compound & case & method & θ$_{max}$(Cl–Mo–N) [degrees] \\
\hline
gaseous MoCl5(hmds) & name: (bis(trimethylsilyl)amido)pentachloromolybdenum & ωB97X-D3(BJ) & 149 \\